ZnBe2S3 (Fdd2), (010) surface by DFT-r2SCAN => γ_surf 0.62 J/m^2
Ti2FeRu4RhB2 (P2/m, No. 10), (10-1)-oriented surface by DFT-r2SCAN => r²SCAN ΔE_ads(H) -0.989 eV
LaPdPt3B (P6/mmm, No. 191), (0001)-oriented surface by RPA, on RPBE's structures => RPA adsorption energy of CO -1.19 eV
Ba2HfS4 (I4/mmm, No. 139) by r2SCAN+rVV10 => mean atomic volume 27.3 Å³/atom
AgMg2InTe4 (I-42m, No. 121), Zn substituting for In by a hydrogen-like model (on r2SCAN+rVV10's band mass) (remark: a hydrogen-like estimate) => acceptor ionisation energy (E_A − E_V) 0.15 eV, deepest defect level measured from the nearest band edge 0.15 eV
Sr4PI5 (C2/m, No. 12) by DFT-r2SCAN => electronic dielectric permittivity ε_el (r2SCAN meta-GGA) 3.84
Mg5Au2 (P63/mmc) by DFT-r2SCAN => mean atomic volume 19.8 Å³/atom
FePd5 (Cmmm, No. 65), (010)-oriented surface by DFT-r2SCAN => r2SCAN-calculated energy of nondissociative adsorption of H2O -0.38 eV
CuNiO2 (C2/m) by r2SCAN+U => elongation of the Wulff polyhedron 1.042, flatness of the Wulff polyhedron 1.53, proportion of the equilibrium particle surface occupied by the dominant facet type 44 %, average surface energy γ_avg of the Wulff particle 1.06 J/m^2, E_form (5 nm NP) -0.914 eV/atom, sphericity of the Wulff shape 0.81
Ni7GaAs2 (I4/mmm), (118) surface by BEEF-vdW, on RPBE's structures => energy of adsorption E_ad of hydrogen at the BEEF-vdW level -0.69 eV, energy of adsorption E_ad of sulfur at the BEEF-vdW level -1.97 eV, BEEF-vdW adsorption energy of H relative to that of S 1.28 eV
Ta6RhAu (Pm-3) by DFT-r2SCAN => formation energy from the elements -0.21 eV/atom
Ag2ZrTe3 (C2/m, No. 12), neutral Te vacancy by r2SCAN+rVV10 => vacancy-induced change in total magnetic moment 0.00 Bohr magnetons